Calculated properties

1. Tl₂RuCl₂Br₄ (110) (C2/m), 11.3-Å-thick slab: HISS conduction band minimum below the vacuum level 5.32 eV
2. InScO₃ (11-20) (R3m), 6.8-Å-thick slab: PBEsol conduction band minimum below the vacuum level 3.82 eV
3. TlPbBr3 (Cmcm), (100) surface, 8.7 Å film: LDA conduction band minimum below the vacuum level 3.56 eV
4. PdSnSe₄ (C2/m), 2D form, number of layers: 1: rVV10 conduction band minimum below the vacuum level 5.27 eV
5. KCrOsO₆ (11-20) (P312), 7.6-Å-thick slab: HSEsol (remark: not the ground state; doubtful: this k-mesh is coarse for a metal) conduction band minimum below the vacuum level 5.66 eV
6. PtSiS, (100) film, about 9 Å thick, with Te for the outermost S: N12-SX conduction band minimum below the vacuum level 4.19 eV
7. LaSbP₂ (010) (Cm), 11.9-Å-thick slab: LAK conduction band minimum below the vacuum level 4.23 eV
8. ordered GaTe₀.₅Se₀.₂₅S₀.₂₅, V_Ga× center (site 5 of 8) in a sheet, supercell of 32 atoms: r2SCAN+D3(BJ) (remark: doubtful) conduction band minimum below the vacuum level 5.40 eV
9. monoclinic HfO2 (P21/c), (100) surface, 5.0 Å film: PBEsol conduction band minimum below the vacuum level 3.77 eV; vs expt.: HfO2 (phase not stated): electron affinity 2.5 eV
10. ordered Ge₀.₇₅Si₀.₂₅ (010) (P2₁/m), 11.8-Å-thick slab passivated with hydrogen: HSE06 conduction band minimum below the vacuum level 3.17 eV
11. GaAlSe₃, V_Se× center (next to 2 Al and 1 Ga) in a sheet, supercell of 60 atoms: PBEsol (remark: doubtful) conduction band minimum below the vacuum level 4.21 eV
12. TiSn3S2Se6, Te substituting for S (next to 2 Sn and 1 Ti) in a sheet, 25% Te: AM05 (remark: doubtful) conduction band minimum below the vacuum level 5.66 eV
13. Mg2Pb2Se3Te (P1), (010) surface, 8.3 Å film: r2SCAN conduction band minimum below the vacuum level 3.37 eV
14. CdSe (001) (P4₂/mnm), 8.6-Å-thick slab: HISS conduction band minimum below the vacuum level 3.91 eV; vs expt.: CdSe (hexagonal, P63mc): electron affinity 4.95 eV
15. LaAuS₂ (010) (C2/m), 9.2-Å-thick slab: PBEsol+D3(BJ) conduction band minimum below the vacuum level 3.46 eV
16. RaGaAs (11-20) (P3m1), 13.1-Å-thick slab: HSE06 conduction band minimum below the vacuum level 2.63 eV